First-principles data

DFT-PBEsol run on CdGeN2 in Pna21, (010) surface, 10.3 Å film finished: E_surf = 1.56 J m⁻²
DFT-PBEsol run on Ba3Rh in Cmcm, (110) facet, film 12.2 angstroms in thickness finished: E_surf = 0.53 J m⁻²
DFT-HSE06 run on ScIrCoIn in F-43m, (110) surface, 4.4 Å film (remark: doubtful: it includes the strain energy of another functional's geometry) finished: E_surf = 1.07 J m⁻²
HISS run on ordered Hf0.75Zr0.25C in P4/mmm, (110) facet, film 11.6 angstroms in thickness (remark: doubtful: it includes the strain energy of another functional's geometry) finished: E_surf = 1.90 J m⁻²
DFT-PBEsol run on TaMo in C2/m, (100) facet, film 15.9 angstroms in thickness finished: E_surf = 3.20 J m⁻²
r2SCAN+SOC run on Ra2Sn in Fm-3m, (111) surface, 14.7 Å film finished: E_surf = 0.30 J m⁻²
SCAN+rVV10 run on CaIr2GaSi in P4/nmm, (100) facet, film 8.2 angstroms in thickness (remark: doubtful: it includes the strain energy of another functional's geometry) finished: E_surf = 1.88 J m⁻²
WC run on VCr2Mn in F-43m, (110) facet, film 10.0 angstroms in thickness (remark: doubtful: it includes the strain energy of another functional's geometry) finished: E_surf = 3.77 J m⁻²
WC run on ZrRhAs in F-43m, (110) facet, film 4.3 angstroms in thickness (remark: doubtful: it includes the strain energy of another functional's geometry) finished: E_surf = 1.84 J m⁻²
HSE12+SOC run on Al2AsBi in I-42d, (110) facet, film 4.3 angstroms in thickness (remark: doubtful: it includes the strain energy of another functional's geometry) finished: E_surf = 0.48 J m⁻²
DFT-PBEsol run on Mo3GeSi5 in Imm2, (010) surface, 4.8 Å film finished: E_surf = 2.94 J m⁻²
DFT-HSE06 run on Ru3Pt2Ni in Cm, (010) facet, film 5.4 angstroms in thickness (remark: doubtful: it includes the strain energy of another functional's geometry) finished: E_surf = 2.21 J m⁻²